excess oxygen atom in a-TaC, mean over cells, without zero-point energy
functional: DFT (r2SCAN)
remark: not checked against measurements; for H in metallic glasses such barriers are mostly above the measured ones; a learned potential made the glass
activation energy of permeation (per atom, from triplet O2 gas): -0.51 eV

excess hydrogen atom in a-Ti60Ni40, mean over cells, without zero-point energy
functional: RPBE on rescaled r²SCAN geometries
remark: the same calculation in r2SCAN missed its lab check on diffusion barriers; for H in metallic glasses such barriers are mostly above the measured ones; a learned potential made the glass
activation energy of permeation (per atom, from H2 gas): 0.03 eV
activation energy of diffusion: 0.61 eV

an extra O atom in amorphous Ta50Si20N30, in one cell, at the highest saddle of the easiest endless path, with nearby atoms Ta 1.96, Ta 1.96, Ta 1.97 Å away, without zero-point energy
functional: DFT (r2SCAN)
remark: not checked against measurements; for H in metallic glasses such barriers are mostly above the measured ones; a learned potential made the glass
activation energy of permeation (per atom, from triplet O2 gas): -1.14 eV

an extra N atom in amorphous Ti37Al27C36, in one cell, at the highest saddle of the easiest endless path, with nearby atoms Al 1.84, Ti 2.01, Al 2.08, Ti 2.47 Å away, without zero-point energy
functional: RPBE on rescaled r²SCAN geometries
remark: not checked against measurements; for H in metallic glasses such barriers are mostly above the measured ones; a learned potential made the glass
activation energy of permeation (per atom, from N2 gas): 0.01 eV